LiZnN [F-43m, #216] | AM05 | lowest optical phonon at the zone centre (negative if imaginary): 389.3 cm⁻¹
HfSSe [P3m1, #156], biaxially strained by +2% in the (0001) plane | r2SCAN+D3(BJ) | lowest optical phonon at the zone centre (negative if imaginary): 14.24 cm⁻¹
PdCu4Sb [F-43m, #216], at 8 gigapascals | MACE-MPA-0 (machine-learned potential) | lowest optical phonon at the zone centre (negative if imaginary): 60.09 cm⁻¹
Ga5P4Sb [I-4m2, #119], in the unit cell of Ga5As4Sb | DFT-HSE06 | lowest optical phonon at the zone centre (negative if imaginary): 61.15 cm⁻¹